Compound & Symmetry & System & Method & Ionization potential (IP) [eV] \\
\hline
Al5PAs4 & Imm2 & (100) surface, 8.0 Å film & RPBE & 5.2 \\
Na2PbO2 & P212121 & (010) surface, 13.5 Å film & DFT-r2SCAN & 4.1 \\
HLiO & P4/nmm, tetragonal & two-dimensional crystal, 4-layer slab & r2SCAN+D3(BJ) & 5.2 \\
(010) HfO$_4$Ti surface & P2$_1$/m, monoclinic & 5.8 Å thick & DFT-HSE06 & 8.7 \\